Calculated properties

With PBEsol+D3(BJ), we obtain for ordered Mg₀.₅Zn₀.₅O (R3m, rhombohedral) (-2.25% biaxial strain in the (10-10) plane) a strain energy of 6.936 meV atom⁻¹ and a direction-averaged in-plane stress σip (positive for tension) of -4.118 GPa.
With PET-OMat-S (machine-learned potential), we obtain for 6H-silicon carbide (-1% biaxial strain in the (10-10) plane) a strain energy of 3.583 meV atom⁻¹ and a direction-averaged in-plane stress σip (positive for tension) of -5.547 GPa.
With LDA, we obtain for W3MoO12 (P4/mmm) (+2% biaxial strain in the (110) plane) a strain energy of 14.22 meV atom⁻¹ and a direction-averaged in-plane stress σip (positive for tension) of 8.455 GPa.
Calculations on ordered Si₀.₅Ge₀.₅ (Pm, monoclinic) (-1% biaxial strain in the (001) plane) with GFN1-xTB (tight binding) yield a strain energy of 2.409 meV atom⁻¹ and a direction-averaged in-plane stress σip (positive for tension) of -1.680 GPa.
Calculations on CGeTi₂ MAX phase (P6₃/mmc, hexagonal) (-0.75% uniaxial strain along [0001]) with LAK (remark: doubtful: it includes the strain energy of another functional's geometry) yield a strain energy of 2.357 meV atom⁻¹.
With LDA, we obtain for ScN (scandium nitride) (P6₃/mmc, hexagonal) (+3.38% shear strain between [0001] and [1-100]) a strain energy of 6.274 meV atom⁻¹ and a shear stress σs of 4.611 GPa.
Calculations on 2H-tungsten diselenide (+1.5% biaxial strain in the (0001) plane) with GFN1-xTB (tight binding) yield a strain energy of 5.233 meV atom⁻¹ and a direction-averaged in-plane stress σip (positive for tension) of 2.894 GPa.
With PET-OMAD-S (machine-learned potential), we obtain for Pb2ZrTiO6 (I4mm) (-2% biaxial strain in the (001) plane) a strain energy of 6.510 meV atom⁻¹ and a direction-averaged in-plane stress σip (positive for tension) of -3.540 GPa.
With PET-MAD-S 1.6 (machine-learned potential), we obtain for Co₃GePtSi₃ (R3, rhombohedral) (+1.2% biaxial strain in the (0001) plane) a strain energy of 2.567 meV atom⁻¹ and a direction-averaged in-plane stress σip (positive for tension) of 2.737 GPa.
Calculations on β-silicon nitride (+1% uniaxial strain along [0001], other dimensions held) with r2SCAN yield a strain energy of 1.770 meV atom⁻¹ and a uniaxial stress (tension positive) of 5.589 GPa.
Calculations on thortveitite-type scandium disilicate (+2% biaxial strain in the (001) plane, other dimensions held) with PET-OMat-S+D3(BJ) (machine-learned potential) yield a strain energy of 10.04 meV atom⁻¹ and a direction-averaged in-plane stress σip (positive for tension) of 6.615 GPa.
With PET-OMat-S+D3(BJ) (machine-learned potential), we obtain for IrCuF8 (Imm2) (-0.75% uniaxial strain along [100]) a strain energy of 0.239 meV atom⁻¹ and a uniaxial stress (tension positive) of -0.769 GPa.
Calculations on high quartz (silica) (+2.4% shear strain between [0001] and [11-20]) with non-SCC DFTB (tight binding) yield a strain energy of 0.078 meV atom⁻¹ and a shear stress σs of 0.303 GPa.
With PET-OMat-S (machine-learned potential), we obtain for Co₂Zr (Fd3̄m, cubic) (+1.5% biaxial strain in the (001) plane) a strain energy of 4.304 meV atom⁻¹ and a direction-averaged in-plane stress σip (positive for tension) of 3.232 GPa.
With CHGNet 0.3.0+D3(BJ) (machine-learned potential), we obtain for a sheet of WS2 (+4% biaxial strain in its plane) a strain energy of 45.24 meV atom⁻¹ and an average in-plane stress (tensile positive) of 6.028 N/m.
With PBE, we obtain for ordered Sr₀.₅Ca₀.₅F₂ (R3̄m, rhombohedral) (+3% biaxial strain in the (0001) plane) a strain energy of 8.325 meV atom⁻¹ and a direction-averaged in-plane stress σip (positive for tension) of 2.971 GPa.
With CHGNet 0.3.0 (machine-learned potential), we obtain for BiRbTl₂ (Fm3̄m, cubic) (+1.6% biaxial strain in the (001) plane) a strain energy of 0.175 meV atom⁻¹ and a direction-averaged in-plane stress σip (positive for tension) of 0.070 GPa.
Calculations on an atomically thin sheet of GeSSe (+2.4% uniaxial strain in its plane, at right angles to a shortest lattice vector, other dimensions held) with LDA yield a strain energy of 3.930 meV atom⁻¹ and an in-plane uniaxial stress (+ tensile, − compressive) of 1.769 N/m.
Calculations on ordered Sc₀.₈In₀.₂N (I4/m, tetragonal) (-0.8% biaxial strain in the (100) plane) with PBE yield a strain energy of 1.994 meV atom⁻¹ and a direction-averaged in-plane stress σip (positive for tension) of -3.224 GPa.
With r2SCAN, we obtain for Ta3Ge4Si2 (C222) (+2% uniaxial strain along [001]) (remark: doubtful) a strain energy of 7.646 meV atom⁻¹.
With MACE-MPA-0+D3(BJ) (machine-learned potential), we obtain for Cd₂MgO₄Sn (Amm2, orthorhombic) (+2% uniaxial strain along [010], other dimensions held) (remark: doubtful: it relaxed to a cell whose proportions differ from the given one's by over 8%) a strain energy of 1.562 meV atom⁻¹ and a uniaxial stress (tension positive) of 1.694 GPa.
With PET-OMat-S (machine-learned potential), we obtain for S₈Sn₃Zr (R3̄m, rhombohedral) (+1.6% uniaxial strain along [0001]) a strain energy of 1.301 meV atom⁻¹ and a uniaxial stress (tension positive) of 1.077 GPa.
Calculations on SiS₂ (silicon disulfide) (P2₁/c, monoclinic) (+1.5% biaxial strain in the (100) plane) with PBE+D3(BJ) yield a strain energy of 1.932 meV atom⁻¹ and a direction-averaged in-plane stress σip (positive for tension) of 0.889 GPa.
With GFN1-xTB (tight binding), we obtain for Ge₄SiSn (Imm2, orthorhombic) (+2% biaxial strain in the (001) plane) a strain energy of 5.740 meV atom⁻¹ and a direction-averaged in-plane stress σip (positive for tension) of 1.786 GPa.